First-principles data

When CaAl2S4 (space group #166) is calculated with rev-vdW-DF2, the net magnetic moment μ is 0.00 μB per atom.

When NiSnGe2As4 (space group I-42m) is calculated with HSE06+D3, the net magnetic moment μ is 0.00 μB per atom.

We ran hybrid DFT (HSE06) on NiAs-type MgSe and found that its net magnetic moment μ is 0.00 μB per atom.

When SrCu2ThS4 (space group C2/m) is calculated with DFT (r2SCAN), the net magnetic moment μ is 0.00 μB per atom.

We ran DFT (r2SCAN) on Y3Ga3Ir2O12 (space group #230) and found that its net magnetic moment μ is 0.00 μB per atom.

We ran DFT (r2SCAN) on cubic perovskite SrGeO3 and found that its net magnetic moment μ is 0.00 μB per atom.

When Na2LiBa4AgTe4F4 (space group #16) is calculated with DFT (r2SCAN), the net magnetic moment μ is 0.00 μB per atom.

When delafossite AgCoO2 (space group #166) is calculated with r2SCAN+U, the net magnetic moment μ is 0.00 μB per atom.

When BeAl7Ta16O48 (space group Cmmm) is calculated with DFT (r2SCAN), the net magnetic moment μ is 0.01 μB per atom.

When Cs2TeCl2F4 (space group C2/c) is calculated with DFT (r2SCAN), the net magnetic moment μ is 0.00 μB per atom.

We ran DFT (r2SCAN) on RaBaWO5 (space group #12) and found that its net magnetic moment μ is 0.00 μB per atom.

When Pb21IrV6O28(PO4)7 (space group R3) is calculated with r2SCAN+rVV10, the net magnetic moment μ is 0.00 μB per atom.